With r2SCAN+U, we obtain for orthorhombic KMnO2 in Cmcm, orthorhombic an enthalpy of formation of -1.9 eV/atom.

With r2SCAN+U, we obtain for tetragonal zircon BiVO4 in I41/amd an enthalpy of formation of -2.0 eV/atom.

Calculations on orthorhombic MnCo5Al6 in Cmmm, orthorhombic with DFT (r2SCAN) yield an enthalpy of formation of -0.5 eV/atom.

With r2SCAN+rVV10, we obtain for cubic Ca2Ir in Fm-3m, cubic an enthalpy of formation of -0.2 eV/atom.

With DFT (PBEsol), we obtain for rhombohedral Sc2SiTe in R-3m, rhombohedral an enthalpy of formation of -1.0 eV/atom.

With DFT (r2SCAN), we obtain for triclinic Gd12V11O36 in P-1, triclinic an enthalpy of formation of -3.3 eV/atom.

With DFT (r2SCAN), we obtain for CsAg2Te2 in P4/mmm (no spin) an enthalpy of formation of -0.5 eV/atom.

Calculations on orthorhombic KBaAgGeTe4 in I222, orthorhombic with r2SCAN+rVV10 yield an enthalpy of formation of -0.8 eV/atom.

Calculations on triclinic AlF3 in P-1, triclinic with DFT (r2SCAN) yield an enthalpy of formation of -3.8 eV/atom. Experimentally, AlF3 (hexagonal, R-3c) has a formation enthalpy of -1510.4 kJ/mol (298 K).

Calculations on rhombohedral Zn6Al10B in R-3m, rhombohedral with DFT (r2SCAN) yield an enthalpy of formation of 0.0 eV/atom.

Calculations on 1T-CrSe2 with r2SCAN+rVV10 yield an enthalpy of formation of -0.7 eV/atom.

With DFT (r2SCAN), we obtain for Lu3Al3Ti2O12 in Ia-3d an enthalpy of formation of -3.5 eV/atom.